Relaxed structures from a DFT study of interstitial C in Zn2SnO4 (P4122)

They can include metastable forms and reference structures, such as a clean host or a free molecule. Learned potentials proposed many of the starting structures, and made any amorphous part.

A periodic cell (CO64Sn16Zn32), relaxed in r2SCAN with forces of up to 0.54 eV/Å left:
113
Lattice="6.133 6.133 -8.6148 6.133 -6.133 -8.6148 -6.133 6.133 -8.6148" pbc="T T T"
Zn 4.747 6.141 -23.69
O 6.064 4.573 -23.622
O 4.559 3.202 -21.621
O 4.566 6.086 -21.597
O 7.719 3.224 -21.454
Sn 3.078 4.702 -21.547
Zn 6.134 4.778 -21.534
O 2.929 4.555 -19.477
O 6.196 4.603 -19.452
Sn 7.574 3.122 -19.372
O 2.937 1.578 -19.301
O 9.061 1.58 -19.327
O 6.19 1.653 -19.334
O 2.93 7.732 -19.314
Zn 4.583 4.585 -18.325
O 1.601 0.048 -17.281
O 7.715 0.044 -17.259
Zn 6.15 1.325 -17.28
O 1.564 2.941 -17.336
O 7.746 2.927 -17.322
O 1.575 6.199 -17.303
O 1.597 9.087 -17.337
O 10.716 0.05 -17.177
Sn 9.202 1.408 -17.237
Sn 3.052 1.493 -17.22
O 4.569 2.941 -17.174
O 4.585 6.209 -17.206
Zn 0.007 7.503 -17.23
Sn 3.071 7.563 -17.243
O 4.519 0.105 -17.1
Zn 1.613 4.585 -16.185
Zn 1.515 10.706 -16.124
O -0.051 1.566 -15.15
O 3.212 1.62 -15.16
O 6.105 1.56 -15.17
O 9.354 1.575 -15.167
O 3.221 7.701 -15.173
Zn 4.775 0.019 -15.057
Sn -1.431 3.06 -15.105
Sn 4.748 3.067 -15.115
O -0.053 4.567 -15.139
O 6.115 4.568 -15.053
Zn -1.389 6.138 -15.097
Zn 4.791 6.128 -15.126
O -0.045 7.706 -15.143
Sn -1.429 9.197 -15.073
O 9.349 -1.583 -14.996
O 3.265 4.565 -15.041
Zn 1.568 1.575 -14.02
Zn 7.706 1.555 -14.02
Zn 1.586 7.757 -14.049
Zn 0.154 4.79 -13.169
O 4.621 3.185 -13.057
O 4.555 -2.929 -12.998
O 4.578 -0.066 -12.999
O -1.507 3.224 -13.027
Sn 3.164 4.697 -12.961
Zn 6.197 4.765 -12.975
O -1.479 6.048 -12.995
O 1.674 6.096 -13.023
O 4.641 6.091 -13.032
O 7.72 -2.931 -12.857
Sn 3.069 -1.425 -12.94
Zn 6.148 -1.376 -12.931
O 7.708 -0.059 -12.879
O 1.582 -0.043 -12.891
O 7.754 3.196 -12.87
O 1.616 3.26 -12.936
Sn -3.005 4.697 -12.898
Zn 4.599 1.559 -11.891
Zn -1.544 7.674 -11.855
Zn 4.592 7.673 -11.87
Zn -1.526 1.576 -11.836
Zn 1.479 6.29 -10.952
O 2.949 -1.563 -10.867
O 3.085 4.546 -10.93
O 6.155 4.548 -10.874
O -3.396 4.587 -10.85
Sn 7.575 -3.078 -10.797
O 6.203 -1.578 -10.84
Zn 1.393 0.008 -10.779
Zn 7.533 -0.017 -10.778
Sn 1.556 3.019 -10.787
Sn 7.507 3.037 -10.812
C 0.284 4.742 -10.794
O 6.196 -4.575 -10.721
O 0.085 1.53 -10.722
O 2.986 1.547 -10.699
O 6.185 1.523 -10.723
O -0.912 4.56 -10.657
Zn 4.593 -1.569 -9.701
Zn 4.596 4.564 -9.691
Zn -2.261 4.603 -9.255
O 1.598 0.037 -8.681
Zn 0.034 1.391 -8.654
Zn 6.137 -4.771 -8.62
O 4.554 -3.226 -8.558
O 4.586 0.044 -8.574
Sn 3.09 1.412 -8.609
O 1.633 2.876 -8.644
O -1.618 2.929 -8.489
O 4.585 2.911 -8.527
Zn 1.603 -1.566 -7.545
Zn 1.565 4.545 -7.54
O -0.034 1.563 -6.544
O 3.242 1.552 -6.534
O 3.237 -1.579 -6.372
Sn -1.417 3.041 -6.437
O -2.929 4.537 -6.395
O -0.061 4.557 -6.408
Zn 1.576 1.554 -5.409
O 1.626 -0.056 -4.287
Zn 1.331 -0.007 -2.184

A periodic cell (CO64Sn16Zn32), relaxed in r2SCAN with forces of up to 0.42 eV/Å left:
113
Lattice="6.133 6.133 -8.6148 6.133 -6.133 -8.6148 -6.133 6.133 -8.6148" pbc="T T T"
Zn 4.758 6.194 -23.651
O 6.074 4.653 -23.61
O 4.561 3.274 -21.579
O 4.572 6.117 -21.558
Sn 3.067 4.761 -21.504
Zn 6.13 4.783 -21.517
O 7.715 3.234 -21.43
Sn 7.549 3.063 -19.373
O 2.925 4.586 -19.44
O 6.193 4.574 -19.423
O 2.951 1.559 -19.301
O 6.192 1.558 -19.331
O 9.082 1.59 -19.299
O 2.924 7.721 -19.294
Zn 4.579 4.583 -18.3
O 1.567 0.071 -17.29
O 1.585 2.944 -17.345
O 7.714 2.901 -17.314
O 1.555 6.268 -17.25
O 1.628 9.117 -17.312
O 10.688 0.015 -17.161
O 4.551 0.065 -17.173
Zn 6.122 1.372 -17.231
Sn 9.179 1.372 -17.21
Sn 3.059 1.45 -17.221
O 4.565 6.191 -17.171
Sn 3.099 7.583 -17.235
O 4.559 2.928 -17.146
Zn 0.117 7.754 -17.055
Zn 1.534 4.595 -16.176
Zn 7.68 4.559 -16.165
O 3.195 1.581 -15.155
O 9.339 1.59 -15.15
O 3.239 7.709 -15.157
Zn 4.745 0.012 -15.078
O -0.057 1.604 -15.131
O 6.07 1.564 -15.134
Sn -1.43 3.115 -15.123
Sn 4.694 3.066 -15.072
Zn 4.77 6.125 -15.083
O 3.211 -1.572 -14.997
O 6.072 -1.559 -15.021
O 9.329 -1.5 -14.963
O 3.201 4.552 -14.998
O 6.073 4.557 -15.018
O 0.073 7.934 -14.981
Sn -1.448 9.288 -15.038
O 0.006 4.54 -14.932
Zn -1.109 6.31 -14.842
Zn 1.543 1.58 -13.991
Zn 7.694 1.573 -14.006
Zn 1.678 7.718 -13.913
O 4.527 -2.936 -12.998
Zn 6.166 -1.358 -12.979
O 4.567 -0.056 -12.974
O -1.589 3.221 -13.028
O 4.561 3.195 -13.002
O 4.571 6.051 -12.989
O 7.773 -2.922 -12.864
Sn 3.05 -1.408 -12.943
O 1.56 -0.036 -12.858
Zn 0.016 4.685 -12.874
Sn 3.07 4.68 -12.926
Zn 6.144 4.748 -12.927
O -1.539 6.079 -12.93
O 7.694 -0.013 -12.836
O 1.585 3.202 -12.815
O 7.706 3.209 -12.844
O 1.583 6.067 -12.85
Zn 4.588 7.645 -11.878
Zn -1.563 1.606 -11.839
Zn 4.569 1.556 -11.821
Zn -1.55 7.737 -11.85
O 6.241 -1.646 -10.979
O 2.902 -1.595 -10.881
O -3.196 4.556 -10.873
Sn 7.627 -3.095 -10.809
Zn 1.361 0.021 -10.756
Sn 7.575 3.064 -10.784
O 0.068 4.557 -10.802
O 2.941 4.56 -10.848
O 6.202 4.564 -10.829
Zn 1.376 6.126 -10.776
O 6.203 -4.566 -10.737
Zn 7.429 -0.012 -10.709
O 0.046 1.591 -10.701
O 2.904 1.584 -10.712
Sn 1.452 3.064 -10.746
O 6.17 1.581 -10.631
Zn 4.576 -2.195 -10.154
Zn -1.565 4.585 -9.693
Zn 4.591 4.562 -9.69
O 5.084 -0.894 -8.822
O 1.499 0.043 -8.666
O 1.617 2.921 -8.676
O 1.539 6.164 -8.674
Zn 6.125 -4.795 -8.616
O 4.562 -3.365 -8.564
Zn 0 1.38 -8.605
Sn 3.067 1.409 -8.59
O -1.556 2.938 -8.525
O 4.634 2.972 -8.482
C 4.714 0.105 -8.216
Zn -4.584 4.614 -7.509
Zn 1.569 4.561 -7.52
O -0.052 1.571 -6.502
O 3.221 1.679 -6.474
Sn -1.426 3.066 -6.453
O 3.197 -1.578 -6.401
Zn 1.582 1.57 -5.387
Sn 3.069 -1.426 -4.339
O 1.574 -0.056 -4.258
Zn 1.395 -0.019 -2.156

A periodic cell (CO160Sn40Zn80, charge +2), relaxed in r2SCAN with forces of up to 0.10 eV/Å left:
281
Lattice="6.133 12.266 -8.6148 6.133 12.266 8.6148 12.266 -6.133 -8.6148" pbc="T T T"
Zn 17 6.124 -15.08
O 18.316 7.693 -15.14
O 16.808 3.196 -12.992
O 16.82 6.071 -12.975
O 16.83 9.345 -13.014
Sn 15.32 4.697 -12.928
O 13.818 6.068 -12.874
O 13.851 9.334 -12.851
Zn 18.386 10.891 -12.924
O 19.986 9.316 -12.846
Zn 16.843 7.698 -11.858
O 15.183 4.552 -10.854
O 15.194 10.689 -10.86
Zn 13.692 -0.005 -10.753
Sn 13.683 3.076 -10.787
O 12.309 4.57 -10.845
Zn 13.642 6.136 -10.774
Sn 13.707 9.191 -10.785
Sn 19.828 9.195 -10.769
O 12.329 10.686 -10.838
O 18.465 10.703 -10.835
Zn 19.774 12.266 -10.764
O 12.345 1.554 -10.71
O 12.325 7.697 -10.727
O 15.2 7.709 -10.693
O 18.458 7.698 -10.721
O 18.462 13.834 -10.719
O 21.318 13.847 -10.675
O 15.222 1.588 -10.617
Zn 10.701 4.577 -9.704
Zn 16.837 4.631 -9.728
Zn 10.719 10.647 -9.71
Zn 16.838 10.713 -9.706
O 13.797 3 -8.696
O 13.837 6.214 -8.682
O 7.714 9.035 -8.695
O 13.845 9.069 -8.712
O 7.623 12.253 -8.684
O 13.816 12.331 -8.668
O 19.965 12.32 -8.676
O 19.963 15.189 -8.69
Zn 12.238 -4.752 -8.624
O 10.718 0.051 -8.572
O 13.915 0.078 -8.639
Zn 12.252 1.369 -8.633
Sn 15.257 1.578 -8.558
O 10.708 6.18 -8.568
O 16.83 6.205 -8.555
Sn 9.207 7.548 -8.613
Zn 12.266 7.514 -8.623
Zn 18.398 7.521 -8.614
Sn 15.339 7.587 -8.622
O 16.834 12.323 -8.562
Zn 12.236 13.583 -8.645
Zn 18.398 13.636 -8.618
Sn 15.333 13.685 -8.621
Sn 21.456 13.702 -8.6
O 10.691 2.925 -8.547
O 10.696 9.031 -8.534
O 16.829 9.075 -8.536
O 10.683 12.223 -8.544
O 16.806 15.199 -8.532
Zn 13.801 -1.586 -7.561
Zn 7.696 4.561 -7.539
Zn 13.801 4.646 -7.52
Zn 7.665 10.655 -7.519
Zn 13.824 10.699 -7.547
Zn 19.951 10.703 -7.546
Zn 19.948 16.838 -7.54
O 9.333 -4.555 -6.55
O 9.36 1.564 -6.555
O 15.457 13.853 -6.551
Sn 10.823 -3.064 -6.471
Zn 10.894 0 -6.464
O 12.219 1.573 -6.54
O 15.475 1.655 -6.503
Sn 10.834 3.071 -6.476
Zn 10.896 6.139 -6.464
O 6.07 7.692 -6.508
O 9.348 7.703 -6.546
O 12.214 7.702 -6.52
O 15.475 7.733 -6.548
O 18.346 7.728 -6.52
Sn 10.836 9.196 -6.465
Sn 16.972 9.226 -6.466
Zn 10.903 12.242 -6.476
Zn 17.024 12.267 -6.46
O 9.269 13.766 -6.541
O 18.34 13.829 -6.514
O 21.599 13.833 -6.535
O 12.193 13.913 -6.513
Sn 10.689 15.248 -6.507
Sn 16.969 15.323 -6.463
Zn 17.031 18.409 -6.467
O 9.341 -1.572 -6.386
O 12.211 -1.571 -6.415
O 9.347 4.56 -6.388
O 12.205 4.573 -6.4
O 15.454 4.608 -6.362
Zn 17.01 6.202 -6.434
Sn 4.691 9.188 -6.449
O 6.056 10.692 -6.395
O 9.329 10.673 -6.386
O 12.213 10.7 -6.409
O 15.472 10.705 -6.383
O 18.35 10.717 -6.4
O 15.445 16.81 -6.403
O 18.325 16.834 -6.404
O 21.593 16.809 -6.376
Zn 7.706 1.536 -5.413
Zn 13.779 1.586 -5.356
Zn 7.701 7.686 -5.401
Zn 13.827 7.704 -5.387
Zn 7.629 13.792 -5.38
Zn 13.819 13.827 -5.385
Zn 19.957 13.81 -5.384
Zn 19.964 19.951 -5.393
O 10.763 15.537 -4.462
O 10.706 -0.057 -4.372
O 4.546 3.183 -4.399
O 10.71 3.209 -4.402
O 16.813 3.225 -4.382
Zn 6.161 4.748 -4.371
O 4.569 6.064 -4.352
O 10.709 6.083 -4.365
O 10.694 9.352 -4.398
O 16.825 9.355 -4.392
O 10.701 12.224 -4.391
O 16.84 12.211 -4.359
O 16.782 15.477 -4.4
O 16.784 18.344 -4.382
Zn 6.147 -1.387 -4.321
Sn 9.202 -1.432 -4.315
O 7.703 -0.062 -4.259
O 13.837 -0.054 -4.266
O 7.767 3.181 -4.281
Sn 9.217 4.708 -4.32
Sn 15.323 4.73 -4.28
Zn 12.266 4.762 -4.308
O 7.713 6.081 -4.258
O 16.832 6.088 -4.349
Sn 9.2 10.84 -4.326
Sn 15.332 10.842 -4.311
Zn 6.12 10.892 -4.309
Zn 12.269 10.886 -4.31
Zn 18.403 10.894 -4.291
O 13.83 12.218 -4.26
Sn 9.162 16.947 -4.311
Sn 15.292 16.967 -4.331
Zn 18.375 17.04 -4.311
O 13.737 18.294 -4.328
O 13.849 3.219 -4.213
O 13.825 6.092 -4.247
O 7.709 9.337 -4.245
O 13.845 9.348 -4.227
O 19.969 9.333 -4.227
O 7.688 12.197 -4.246
O 19.982 12.207 -4.225
O 13.775 15.502 -4.234
O 19.97 15.459 -4.226
O 10.696 18.321 -4.236
Zn 12.21 16.984 -4.082
Zn 4.566 1.523 -3.261
Zn 10.724 1.562 -3.249
Zn 4.587 7.683 -3.223
Zn 10.723 7.703 -3.249
Zn 16.827 7.715 -3.231
Zn 10.724 13.81 -3.234
Zn 16.854 13.826 -3.239
Zn 16.846 19.958 -3.236
Zn 10.703 20.038 -3.147
O 2.958 4.499 -2.253
O 6.255 4.508 -2.345
O 9.068 10.7 -2.258
O 9.072 16.807 -2.251
O 15.177 16.833 -2.258
Zn 7.505 -0.022 -2.164
Sn 7.616 3.014 -2.231
O 9.07 4.548 -2.245
O 12.33 4.574 -2.212
O 15.193 4.556 -2.221
Zn 7.488 6.138 -2.178
Sn 7.583 9.21 -2.194
Sn 13.699 9.203 -2.158
Sn 19.832 9.173 -2.159
O 6.193 10.696 -2.212
O 12.326 10.707 -2.219
O 15.195 10.694 -2.242
O 18.495 10.708 -2.181
Zn 7.511 12.267 -2.159
Zn 13.645 12.262 -2.158
O 2.912 1.528 -2.086
O 9.082 1.541 -2.082
O 6.189 1.56 -2.122
Sn 13.695 3.074 -2.142
Zn 13.638 6.143 -2.15
O 9.067 7.727 -2.094
O 12.321 7.706 -2.097
O 15.187 7.712 -2.073
O 18.445 7.691 -2.104
O 12.331 13.839 -2.11
O 15.208 13.847 -2.079
O 9.079 13.858 -2.09
Sn 13.722 15.319 -2.132
O 12.34 16.823 -2.107
Zn 13.666 18.4 -2.127
O 12.341 19.952 -2.096
O 15.187 19.954 -2.079
Sn 13.707 21.463 -2.144
O 6.185 7.715 -2.037
Zn 4.634 4.168 -1.323
Zn 10.723 4.569 -1.1
Zn 16.841 4.573 -1.058
Zn 10.709 10.718 -1.094
Zn 16.843 10.702 -1.092
Zn 10.683 16.842 -1.029
O 1.591 2.886 -0.087
O 7.722 2.927 -0.141
O 13.826 6.188 -0.053
O 7.687 6.278 -0.08
O 7.771 9.135 -0.102
O 13.842 9.06 -0.089
O 7.701 12.344 -0.074
O 13.842 12.319 -0.067
O 7.719 15.197 -0.093
O 13.858 15.178 -0.074
Sn 3.01 1.286 -0.018
O 10.69 6.18 0.048
Zn 12.278 7.506 0
Sn 9.247 7.601 -0.039
Sn 15.325 7.566 -0.004
O 10.702 12.325 0.042
Zn 12.277 13.63 0.002
Sn 9.209 13.705 -0.013
Sn 15.345 13.687 -0.003
O 13.836 18.449 -0.042
Zn 12.27 19.769 0.015
O 4.509 2.679 0.059
O 16.818 6.189 0.057
Zn 6.257 7.808 0.071
O 4.552 9.096 0.103
O 10.717 9.073 0.075
O 16.817 9.06 0.074
O 10.695 15.186 0.083
O 10.694 18.467 0.061
O 10.685 21.319 0.092
C 5.129 5.191 0.294
O 4.687 6.399 0.386
Zn 7.97 4.597 0.814
Zn 13.825 10.701 1.066
Zn 7.718 10.769 1.091
O 5.736 4.794 1.407
O 9.346 7.715 2.044
O 12.21 7.696 2.095
Zn 10.89 12.259 2.143
O 9.339 13.832 2.059
O 12.211 13.821 2.09
O 3.194 4.536 2.237
O 6.117 7.843 2.15
Sn 10.846 9.203 2.151
Sn 4.702 9.33 2.167
O 9.346 10.684 2.239
O 12.215 10.7 2.201
O 6.089 10.783 2.211
Sn 10.832 15.316 2.151
O 9.341 16.813 2.224
O 12.203 16.823 2.195
Zn 10.883 18.394 2.156
Zn 4.762 6.46 2.533
Zn 7.697 13.822 3.219
Zn 7.758 7.72 3.259
O 10.687 9.328 4.218
O 10.71 12.188 4.239
Sn 9.206 10.828 4.31
Zn 6.134 10.911 4.326
Sn 9.199 16.952 4.286
O 7.716 9.343 4.401
O 7.706 12.204 4.354
O 6.179 10.677 6.404
O 9.063 10.677 6.379
Zn 7.479 12.25 6.434

A periodic cell (CO160Sn40Zn80, charge +4), relaxed in r2SCAN:
281
Lattice="6.133 12.266 -8.6148 6.133 12.266 8.6148 12.266 -6.133 -8.6148" pbc="T T T"
Zn 17.038 6.124 -15.071
O 18.355 7.708 -15.115
O 16.823 3.219 -13.02
O 16.847 6.085 -12.981
O 16.805 9.339 -12.964
Sn 15.346 4.726 -12.948
O 13.825 6.069 -12.86
Zn 18.396 10.859 -12.854
O 13.841 9.348 -12.841
O 19.986 9.346 -12.839
Zn 16.841 7.678 -11.815
Zn 13.897 0.235 -11.06
O 15.219 4.579 -10.863
Sn 13.72 3.156 -10.807
O 12.311 4.583 -10.807
Zn 13.647 6.174 -10.782
Sn 13.692 9.211 -10.765
Sn 19.842 9.19 -10.762
O 12.322 10.711 -10.827
O 15.184 10.698 -10.845
O 18.469 10.692 -10.802
Zn 19.777 12.267 -10.762
Sn 13.78 -3.081 -10.732
O 12.41 1.564 -10.668
O 15.242 1.638 -10.672
O 12.319 7.71 -10.715
O 15.184 7.713 -10.685
O 18.468 7.692 -10.713
O 18.465 13.828 -10.715
O 21.323 13.848 -10.697
Zn 10.673 4.658 -9.723
Zn 16.885 4.673 -9.718
Zn 10.708 10.702 -9.698
Zn 16.834 10.717 -9.697
C 12.24 -0.648 -9.245
O 11.096 -0.264 -8.776
O 13.355 -0.217 -8.762
O 13.92 2.973 -8.709
O 13.834 6.204 -8.676
O 7.708 9.071 -8.698
O 13.836 9.066 -8.697
O 7.707 12.325 -8.678
O 13.836 12.328 -8.665
O 19.968 12.339 -8.674
O 19.977 15.19 -8.701
Zn 12.263 -4.813 -8.596
Sn 15.491 1.63 -8.647
Zn 12.325 1.811 -8.571
Zn 12.258 7.53 -8.616
Zn 18.407 7.522 -8.614
Sn 9.196 7.587 -8.615
Sn 15.329 7.588 -8.617
O 16.828 12.339 -8.584
Zn 12.279 13.635 -8.608
Zn 18.396 13.648 -8.623
Sn 15.327 13.71 -8.62
Sn 21.473 13.702 -8.63
O 10.669 2.923 -8.528
O 10.692 6.199 -8.547
O 16.834 6.222 -8.541
O 10.691 9.066 -8.529
O 16.818 9.068 -8.542
O 10.72 12.313 -8.547
O 16.814 15.199 -8.533
Zn 13.809 10.709 -7.552
Zn 19.968 10.712 -7.594
Zn 7.657 4.643 -7.516
Zn 13.851 4.681 -7.474
Zn 7.706 10.698 -7.531
Zn 19.943 16.82 -7.543
Zn 13.835 -1.898 -7.263
O 9.402 1.497 -6.581
O 12.212 1.566 -6.575
O 15.443 1.61 -6.605
O 21.617 13.848 -6.555
O 9.309 -4.577 -6.519
Zn 10.88 6.143 -6.459
O 6.074 7.701 -6.509
O 9.342 7.708 -6.544
O 12.205 7.691 -6.52
O 15.472 7.72 -6.539
O 18.345 7.723 -6.5
Sn 4.71 9.209 -6.48
Sn 10.838 9.2 -6.459
Sn 16.954 9.201 -6.483
O 18.324 10.71 -6.494
Zn 16.99 12.28 -6.508
O 12.21 13.83 -6.518
O 15.479 13.833 -6.541
O 18.319 13.828 -6.519
O 9.333 13.87 -6.533
Sn 16.958 15.338 -6.466
Zn 17.014 18.401 -6.462
Sn 10.799 -3.112 -6.39
O 12.171 -1.59 -6.373
O 9.385 -1.545 -6.387
Sn 10.817 3.077 -6.406
O 9.315 4.517 -6.376
O 6.056 4.574 -6.383
O 12.202 4.551 -6.417
O 15.489 4.568 -6.363
Zn 17.035 6.155 -6.45
O 6.084 10.706 -6.41
O 9.347 10.693 -6.372
O 12.216 10.697 -6.397
O 15.479 10.705 -6.392
Zn 10.899 12.259 -6.445
Sn 10.855 15.333 -6.45
O 15.466 16.816 -6.375
O 18.338 16.83 -6.402
O 21.603 16.824 -6.391
O 12.191 16.86 -6.423
Zn 10.941 0.015 -6.312
Zn 19.957 13.887 -5.477
Zn 7.665 1.555 -5.362
Zn 13.84 1.566 -5.356
Zn 7.698 7.698 -5.391
Zn 13.818 7.691 -5.396
Zn 13.83 13.827 -5.401
Zn 19.923 19.961 -5.365
Zn 7.702 13.802 -5.342
Zn 18.42 10.9 -4.51
O 4.519 3.192 -4.387
O 10.67 3.187 -4.374
O 16.813 3.215 -4.373
O 4.538 6.075 -4.351
O 10.686 6.06 -4.376
O 10.694 9.331 -4.388
O 16.858 9.391 -4.376
O 10.703 12.209 -4.358
O 19.95 12.205 -4.357
O 10.702 15.485 -4.384
O 16.831 15.472 -4.381
O 16.829 18.345 -4.358
O 10.687 18.367 -4.376
Zn 6.128 -1.379 -4.303
Sn 9.189 -1.428 -4.289
O 7.7 -0.053 -4.26
O 10.706 -0.06 -4.311
O 13.823 -0.066 -4.273
Sn 9.179 4.702 -4.299
Sn 15.331 4.716 -4.291
Zn 6.124 4.766 -4.303
Zn 12.259 4.769 -4.293
O 7.684 6.078 -4.252
O 13.827 6.082 -4.251
O 16.834 6.09 -4.349
Sn 9.209 10.822 -4.301
Sn 15.322 10.845 -4.346
Zn 6.15 10.885 -4.313
Zn 12.262 10.898 -4.315
O 13.841 12.224 -4.255
O 16.881 12.177 -4.298
Sn 9.213 16.975 -4.272
Sn 15.33 16.975 -4.315
Zn 18.388 17.044 -4.327
Zn 12.262 17.054 -4.321
O 13.829 18.346 -4.256
O 7.696 3.202 -4.227
O 13.838 3.214 -4.234
O 7.713 9.33 -4.215
O 13.847 9.335 -4.241
O 19.882 9.418 -4.163
O 7.712 12.196 -4.243
O 13.849 15.47 -4.233
O 19.994 15.467 -4.233
Zn 4.678 7.719 -3.299
Zn 4.608 1.534 -3.236
Zn 10.703 1.563 -3.177
Zn 10.665 7.68 -3.246
Zn 16.84 7.702 -3.246
Zn 10.707 13.826 -3.239
Zn 16.857 13.839 -3.241
Zn 10.712 19.964 -3.215
Zn 16.836 19.972 -3.235
O 15.069 10.721 -2.291
Sn 13.695 3.065 -2.156
O 6.164 4.57 -2.212
O 9.04 4.561 -2.236
O 12.309 4.553 -2.218
O 15.178 4.569 -2.231
O 2.826 4.663 -2.237
Zn 13.62 6.113 -2.154
Sn 13.618 9.163 -2.187
O 6.206 10.707 -2.222
O 9.061 10.685 -2.231
O 12.296 10.699 -2.207
Zn 7.532 12.267 -2.152
Zn 13.606 12.266 -2.168
Sn 13.677 15.357 -2.183
O 9.059 16.826 -2.221
O 15.184 16.82 -2.241
O 12.315 16.852 -2.224
Zn 13.642 18.422 -2.161
Sn 13.701 21.48 -2.152
Zn 7.51 0.003 -2.144
O 2.966 1.603 -2.057
O 6.189 1.568 -2.09
O 9.044 1.586 -2.072
Sn 7.553 3.072 -2.147
Zn 7.508 6.135 -2.148
O 6.184 7.704 -2.064
O 9.048 7.7 -2.065
O 12.288 7.661 -2.098
O 18.455 7.804 -2.083
Sn 7.571 9.203 -2.145
O 9.075 13.844 -2.068
O 12.341 13.831 -2.093
O 12.327 19.983 -2.1
O 15.193 19.986 -2.071
O 15.21 7.766 -2.049
O 15.24 13.863 -2.022
O 18.346 10.782 -1.632
Zn 4.581 4.569 -1.068
Zn 10.696 4.577 -1.081
Zn 16.837 4.56 -1.087
Zn 16.339 10.275 -1.055
Zn 10.685 10.697 -1.067
Zn 10.713 16.847 -1.073
O 1.599 2.903 -0.066
O 7.698 2.93 -0.079
O 13.786 6.173 -0.064
O 7.719 9.062 -0.073
O 13.889 9.088 -0.105
O 7.714 15.183 -0.082
O 13.791 15.257 -0.088
O 13.832 18.475 -0.06
Sn 3.096 1.4 0.023
O 4.473 6.213 0.033
O 7.689 6.19 -0.048
Zn 6.186 7.519 0.037
Zn 12.236 7.508 0.01
Sn 15.291 7.499 0.029
Sn 9.202 7.562 0.005
O 7.7 12.326 -0.049
O 13.935 12.315 -0.048
Zn 12.238 13.638 -0.022
Sn 9.199 13.694 0.003
Sn 15.23 13.837 0.02
Zn 12.266 19.788 -0.006
O 4.536 2.945 0.089
O 10.687 6.181 0.061
O 16.822 6.168 0.06
O 10.696 9.053 0.087
O 4.652 9.17 0.105
O 10.71 12.324 0.058
O 10.691 15.19 0.079
O 10.705 18.459 0.055
O 10.693 21.325 0.072
O 16.824 8.956 0.157
Zn 7.691 4.57 1.076
Zn 7.704 10.714 1.081
Zn 13.816 10.693 1.12
O 6.057 7.702 2.102
O 9.332 7.714 2.073
O 12.201 7.703 2.095
O 9.34 13.85 2.08
O 12.228 13.836 2.072
Sn 10.838 15.326 2.141
Zn 10.891 18.412 2.139
Zn 4.731 6.148 2.159
Sn 4.743 9.24 2.2
Sn 10.824 9.202 2.159
O 6.102 10.735 2.242
O 9.342 10.701 2.242
O 12.208 10.701 2.209
Zn 10.889 12.263 2.155
O 9.325 16.805 2.219
O 3.219 4.569 2.257
Zn 7.7 7.704 3.241
Zn 7.691 13.815 3.221
O 10.686 9.347 4.225
O 10.706 12.211 4.242
Sn 9.199 10.842 4.311
Zn 6.143 10.919 4.335
Sn 9.205 16.946 4.258
O 7.701 9.359 4.392
O 7.713 12.247 4.396
O 6.195 10.727 6.414
O 9.06 10.707 6.38
Zn 7.514 12.274 6.471
